I1 Ta1 Te4 (P$\bar{1}$, triclinic) | r2SCAN+rVV10 | intralayer electron effective mass: 0.66 m_0 | n-type DOS effective mass: 2.0 m_0 | effective density of states for electrons at T = 300 K: 7.2e+19 per cm³ | energy offset of the second conduction band from the first: 0.64 eV | hole effective mass m$_h$*: 0.72 m_0 | effective mass of holes within the layers: 0.57 m_0
C$_{16}$H$_6$CoN$_{10}$ (P2$_1$/c, monoclinic) | r2SCAN+rVV10 | intralayer electron effective mass: 19 m_0 | n-type DOS effective mass: 9.7 m_0 | effective density of states for electrons at T = 300 K: 7.5e+20 per cm³ | spacing of the two lowest conduction bands in the spin channel of the CBM: 1.33 eV | hole effective mass m$_h$*: 2.4 m_0 | effective mass of holes within the layers: 1.6 m_0